Computed values

HfRuSi2 (Immm), 99Ru Mössbauer spectrum
functional: r2SCAN
average Mössbauer isomer shift (IS) referenced to ruthenium metal: -0.30 mm/s

Nb2Ru5CuB2 (P4/mbm), 99Ru Mössbauer spectrum
functional: r2SCAN
average Mössbauer isomer shift (IS) referenced to ruthenium metal: -0.15 mm/s

Y4Ru3Ag (P4/mmm), 99Ru Mössbauer spectrum
functional: r2SCAN
average Mössbauer isomer shift (IS) referenced to ruthenium metal: -0.15 mm/s

Ba10MnRu4O20 (I4/mmm), 99Ru Mössbauer spectrum
functional: r2SCAN
average Mössbauer isomer shift (IS) referenced to ruthenium metal: -0.34 mm/s

Sc5MgRu4 (P4/mmm), 99Ru Mössbauer spectrum
functional: r2SCAN
average Mössbauer isomer shift (IS) referenced to ruthenium metal: -0.09 mm/s

Ti5Ru3 (P4/mmm), 99Ru Mössbauer spectrum
functional: r2SCAN
average Mössbauer isomer shift (IS) referenced to ruthenium metal: 0.05 mm/s

Nb4Ru5Zn (P4/mmm), 99Ru Mössbauer spectrum
functional: r2SCAN
average Mössbauer isomer shift (IS) referenced to ruthenium metal: -0.08 mm/s

Ru5Al4Sn (P4/mmm), 99Ru Mössbauer spectrum
functional: r2SCAN
average Mössbauer isomer shift (IS) referenced to ruthenium metal: -0.47 mm/s

Sc2ZrRu5Si2 (P4/mbm), 99Ru Mössbauer spectrum
functional: r2SCAN
average Mössbauer isomer shift (IS) referenced to ruthenium metal: -0.27 mm/s

Tb5Ru19P12 (P-62m), 99Ru Mössbauer spectrum
functional: r2SCAN
average Mössbauer isomer shift (IS) referenced to ruthenium metal: -0.39 mm/s

MnRu4Al5 (P4/mmm), 99Ru Mössbauer spectrum
functional: r2SCAN
average Mössbauer isomer shift (IS) referenced to ruthenium metal: -0.41 mm/s

Zr5Ru6In (Immm), 99Ru Mössbauer spectrum
functional: r2SCAN
average Mössbauer isomer shift (IS) referenced to ruthenium metal: -0.19 mm/s

Er5Ru19P12 (P-62m), 99Ru Mössbauer spectrum
functional: r2SCAN
average Mössbauer isomer shift (IS) referenced to ruthenium metal: -0.38 mm/s

Sr11Ru4O24 (I41/a), 99Ru Mössbauer spectrum
functional: r2SCAN
average Mössbauer isomer shift (IS) referenced to ruthenium metal: 0.47 mm/s

Sc2Ru5B2Sb (P4/mbm), 99Ru Mössbauer spectrum
functional: r2SCAN
average Mössbauer isomer shift (IS) referenced to ruthenium metal: -0.32 mm/s

Zr2Ru5SnSi2 (P4/mbm), 99Ru Mössbauer spectrum
functional: r2SCAN
average Mössbauer isomer shift (IS) referenced to ruthenium metal: -0.42 mm/s